First-principles data

We ran HSE06 hybrid DFT on the (110) facet of C6H4Cl3CsN2O3 (space group P21/m) (terminated by a half-occupied layer of H over 2 H, N, O, a half-occupied layer of H and OCl, from the bulk band edges) and found that its IP is 5.73 eV.
We ran r²SCAN with HSE06 band edges on an oxygen vacancy defect (Vac_O) in double perovskite Sr2CaMoO6 (4e (0.36, 0.23, 0.05), under optimal growth conditions for forming this defect) (remark: further charges may be stable) and found that its defect formation energy E^f for a mid-gap Fermi level is -1.55 eV.